First-principles data

We ran AMSET without the carriers' screening of phonons (r2SCAN's bands fitted to HSE06's, with spin-orbit coupling) on BaYCuTe3 [Cmcm] and found that its POP share of the total electron scattering rate at 900 K (pure crystal) is 99 %, its n-type power factor anisotropy at 900 K (AMSET, best-axis peak over worst-axis value at the same doping) is 5.4, its peak n-type thermoelectric power factor S²σ at 900 K along the most favorable axis, from AMSET is 11.4 μW/(cm K²), its AMSET n-type conductivity at 900 K for n = 10¹⁹ cm⁻³ is 19 S/cm and its electron drift mobility μ computed using AMSET at a carrier density of 10¹⁹ cm⁻³ and 900 K is 12 cm2/V·s.
We ran AMSET without the carriers' screening of phonons (r2SCAN's bands fitted to HSE06's, with spin-orbit coupling) on BaSrMgP2 [Cmc21] and found that its POP share of the total electron scattering rate at 900 K (pure crystal) is 95 %, its n-type power factor anisotropy at 900 K (AMSET, best-axis peak over worst-axis value at the same doping) is 7.6, its peak n-type thermoelectric power factor S²σ at 900 K along the most favorable axis, from AMSET is 14.0 μW/(cm K²), its AMSET n-type conductivity at 900 K for n = 10¹⁹ cm⁻³ is 13 S/cm and its electron drift mobility μ computed using AMSET at a carrier density of 10¹⁹ cm⁻³ and 900 K is 8 cm2/V·s.
When ZnWO4 [P2/c] is calculated with AMSET without the carriers' screening of phonons (r2SCAN's bands fitted to HSE06's, with spin-orbit coupling), the POP share of the total electron scattering rate at 900 K (pure crystal) is 99 %, the n-type power factor anisotropy at 900 K (AMSET, best-axis peak over worst-axis value at the same doping) is 1.5, the peak n-type thermoelectric power factor S²σ at 900 K along the most favorable axis, from AMSET is 2.1 μW/(cm K²), the AMSET n-type conductivity at 900 K for n = 10¹⁹ cm⁻³ is 1 S/cm and the electron drift mobility μ computed using AMSET at a carrier density of 10¹⁹ cm⁻³ and 900 K is 1 cm2/V·s.
When Mg2ZnSeS2 [Cmc21, No. 36] is calculated with AMSET without the carriers' screening of phonons (r2SCAN's bands fitted to HSE06's, with spin-orbit coupling), the POP share of the total electron scattering rate at 900 K (pure crystal) is 95 %, the n-type power factor anisotropy at 900 K (AMSET, best-axis peak over worst-axis value at the same doping) is 1.1, the peak n-type thermoelectric power factor S²σ at 900 K along the most favorable axis, from AMSET is 4.0 μW/(cm K²), the AMSET n-type conductivity at 900 K for n = 10¹⁹ cm⁻³ is 45 S/cm and the electron drift mobility μ computed using AMSET at a carrier density of 10¹⁹ cm⁻³ and 900 K is 28 cm2/V·s.
When Mg2GeSiP4 [I-4] is calculated with AMSET without the carriers' screening of phonons (r2SCAN's bands fitted to HSE06's, with spin-orbit coupling), the POP share of the total electron scattering rate at 900 K (pure crystal) is 91 %, the n-type power factor anisotropy at 900 K (AMSET, best-axis peak over worst-axis value at the same doping) is 1.3, the peak n-type thermoelectric power factor S²σ at 900 K along the most favorable axis, from AMSET is 26.8 μW/(cm K²), the AMSET n-type conductivity at 900 K for n = 10¹⁹ cm⁻³ is 50 S/cm and the electron drift mobility μ computed using AMSET at a carrier density of 10¹⁹ cm⁻³ and 900 K is 31 cm2/V·s.
When chalcopyrite copper aluminum disulfide [I-42d, No. 122] is calculated with AMSET without the carriers' screening of phonons (r2SCAN's bands fitted to HSE06's, with spin-orbit coupling), the POP share of the total electron scattering rate at 900 K (pure crystal) is 94 %, the n-type power factor anisotropy at 900 K (AMSET, best-axis peak over worst-axis value at the same doping) is 1.1, the peak n-type thermoelectric power factor S²σ at 900 K along the most favorable axis, from AMSET is 29.6 μW/(cm K²), the AMSET n-type conductivity at 900 K for n = 10¹⁹ cm⁻³ is 46 S/cm and the electron drift mobility μ computed using AMSET at a carrier density of 10¹⁹ cm⁻³ and 900 K is 28 cm2/V·s.
When NaCl-type calcium telluride is calculated with AMSET without the carriers' screening of phonons (r2SCAN's bands fitted to HSE06's, with spin-orbit coupling), the POP share of the total electron scattering rate at 900 K (pure crystal) is 97 %, the n-type power factor anisotropy at 900 K (AMSET, best-axis peak over worst-axis value at the same doping) is 1.0, the peak n-type thermoelectric power factor S²σ at 900 K along the most favorable axis, from AMSET is 15.6 μW/(cm K²), the AMSET n-type conductivity at 900 K for n = 10¹⁹ cm⁻³ is 23 S/cm and the electron drift mobility μ computed using AMSET at a carrier density of 10¹⁹ cm⁻³ and 900 K is 14 cm2/V·s.
We ran AMSET without the carriers' screening of phonons (r2SCAN's bands fitted to HSE06's, with spin-orbit coupling) on CuZn2AlS4 [I-42m] and found that its POP share of the total electron scattering rate at 900 K (pure crystal) is 94 %, its n-type power factor anisotropy at 900 K (AMSET, best-axis peak over worst-axis value at the same doping) is 1.1, its peak n-type thermoelectric power factor S²σ at 900 K along the most favorable axis, from AMSET is 5.8 μW/(cm K²), its AMSET n-type conductivity at 900 K for n = 10¹⁹ cm⁻³ is 66 S/cm and its electron drift mobility μ computed using AMSET at a carrier density of 10¹⁹ cm⁻³ and 900 K is 41 cm2/V·s.
We ran AMSET without the carriers' screening of phonons (r2SCAN's bands fitted to HSE06's, with spin-orbit coupling) on La3CuSnSe7 [P63, No. 173] and found that its POP share of the total electron scattering rate at 900 K (pure crystal) is 90 %, its n-type power factor anisotropy at 900 K (AMSET, best-axis peak over worst-axis value at the same doping) is 7.4, its peak n-type thermoelectric power factor S²σ at 900 K along the most favorable axis, from AMSET is 9.1 μW/(cm K²), its AMSET n-type conductivity at 900 K for n = 10¹⁹ cm⁻³ is 4 S/cm and its electron drift mobility μ computed using AMSET at a carrier density of 10¹⁹ cm⁻³ and 900 K is 3 cm2/V·s.
When PbIn2S4 [Pnma] is calculated with AMSET without the carriers' screening of phonons (r2SCAN's bands fitted to HSE06's, with spin-orbit coupling), the POP share of the total electron scattering rate at 900 K (pure crystal) is 98 %, the n-type power factor anisotropy at 900 K (AMSET, best-axis peak over worst-axis value at the same doping) is 13.7, the peak n-type thermoelectric power factor S²σ at 900 K along the most favorable axis, from AMSET is 8.8 μW/(cm K²), the AMSET n-type conductivity at 900 K for n = 10¹⁹ cm⁻³ is 4 S/cm and the electron drift mobility μ computed using AMSET at a carrier density of 10¹⁹ cm⁻³ and 900 K is 2 cm2/V·s.
When PbSiO3 [R-3] is calculated with AMSET without the carriers' screening of phonons (r2SCAN's bands fitted to HSE06's, with spin-orbit coupling), the POP share of the total electron scattering rate at 900 K (pure crystal) is 83 %, the n-type power factor anisotropy at 900 K (AMSET, best-axis peak over worst-axis value at the same doping) is 2.6, the peak n-type thermoelectric power factor S²σ at 900 K along the most favorable axis, from AMSET is 8.3 μW/(cm K²), the AMSET n-type conductivity at 900 K for n = 10¹⁹ cm⁻³ is 4 S/cm and the electron drift mobility μ computed using AMSET at a carrier density of 10¹⁹ cm⁻³ and 900 K is 3 cm2/V·s.
We ran AMSET without the carriers' screening of phonons (r2SCAN's bands fitted to HSE06's, with spin-orbit coupling) on La3AgSnSe7 [P63, No. 173] and found that its POP share of the total electron scattering rate at 900 K (pure crystal) is 91 %, its n-type power factor anisotropy at 900 K (AMSET, best-axis peak over worst-axis value at the same doping) is 7.3, its peak n-type thermoelectric power factor S²σ at 900 K along the most favorable axis, from AMSET is 8.9 μW/(cm K²), its AMSET n-type conductivity at 900 K for n = 10¹⁹ cm⁻³ is 4 S/cm and its electron drift mobility μ computed using AMSET at a carrier density of 10¹⁹ cm⁻³ and 900 K is 2 cm2/V·s.
We ran AMSET without the carriers' screening of phonons (r2SCAN's bands fitted to HSE06's, with spin-orbit coupling) on Ag2CdSnTe4 [I-4, No. 82] (temperature: 900, bands: hse06, carriers: electrons, doping: 19) and found that its POP share of the total electron scattering rate at 900 K (pure crystal) is 88 %, its electron POP scattering rate at 900 K (undoped crystal) is 46.8 per ps and its Seebeck coefficient calculated with AMSET at 900 K and an electron concentration of 10¹⁹ cm⁻³ is -205 uV/K.
When CaMgS2 [R-3m, No. 166] is calculated with AMSET without the carriers' screening of phonons (r2SCAN's bands fitted to HSE06's, with spin-orbit coupling), the POP share of the total electron scattering rate at 900 K (pure crystal) is 98 %, the n-type power factor anisotropy at 900 K (AMSET, best-axis peak over worst-axis value at the same doping) is 1.2, the peak n-type thermoelectric power factor S²σ at 900 K along the most favorable axis, from AMSET is 11.2 μW/(cm K²), the AMSET n-type conductivity at 900 K for n = 10¹⁹ cm⁻³ is 13 S/cm and the electron drift mobility μ computed using AMSET at a carrier density of 10¹⁹ cm⁻³ and 900 K is 8 cm2/V·s.
When kyawthuite (BiSbO4) [C2/c] is calculated with AMSET without the carriers' screening of phonons (r2SCAN's bands fitted to HSE06's, with spin-orbit coupling), the POP share of the total electron scattering rate at 900 K (pure crystal) is 91 %, the n-type power factor anisotropy at 900 K (AMSET, best-axis peak over worst-axis value at the same doping) is 9.4, the peak n-type thermoelectric power factor S²σ at 900 K along the most favorable axis, from AMSET is 5.7 μW/(cm K²), the AMSET n-type conductivity at 900 K for n = 10¹⁹ cm⁻³ is 4 S/cm and the electron drift mobility μ computed using AMSET at a carrier density of 10¹⁹ cm⁻³ and 900 K is 3 cm2/V·s.
We ran AMSET without the carriers' screening of phonons (r2SCAN's bands fitted to HSE06's, with spin-orbit coupling) on ilmenite-type CuVO3 [R-3] and found that its POP share of the total electron scattering rate at 900 K (pure crystal) is 90 %, its n-type power factor anisotropy at 900 K (AMSET, best-axis peak over worst-axis value at the same doping) is 2.8, its peak n-type thermoelectric power factor S²σ at 900 K along the most favorable axis, from AMSET is 9.5 μW/(cm K²), its AMSET n-type conductivity at 900 K for n = 10¹⁹ cm⁻³ is 1 S/cm and its electron drift mobility μ computed using AMSET at a carrier density of 10¹⁹ cm⁻³ and 900 K is 1 cm2/V·s.
We ran AMSET without the carriers' screening of phonons (r2SCAN's bands fitted to HSE06's, with spin-orbit coupling) on ScNbO2(SeO3)2 [P21/c, No. 14] and found that its POP share of the total electron scattering rate at 900 K (pure crystal) is 93 %, its n-type power factor anisotropy at 900 K (AMSET, best-axis peak over worst-axis value at the same doping) is 6.1, its peak n-type thermoelectric power factor S²σ at 900 K along the most favorable axis, from AMSET is 0.3 μW/(cm K²), its AMSET n-type conductivity at 900 K for n = 10¹⁹ cm⁻³ is 0.00 S/cm and its electron drift mobility μ computed using AMSET at a carrier density of 10¹⁹ cm⁻³ and 900 K is 0.0 cm2/V·s.